Calculated properties

r2SCAN predicts that La2RhAg in P21/m has a resistivity times mean free path along worst axis of 23.6 ×10⁻¹⁶ Ω m².

r2SCAN predicts that VW5Al2 in P-4m2 has a resistivity times mean free path along worst axis of 19.9 ×10⁻¹⁶ Ω m².